Calculated properties

r2SCAN+rVV10 predicts that trigonal Mo2 S2 Se2 Te2 W1 (space group P3m1, #156) has an absorption of a small sphere in water (400 to 700 nm) of 5.7 μm²/μm³ and an absorption of a small sphere in water (700 to 1350 nm) of 0.95 μm²/μm³.
DFT-r2SCAN gives Sc4SnAsSe2 (space group P2/m) a mean interband ε2 from 800 to 2500 nm of 9.8.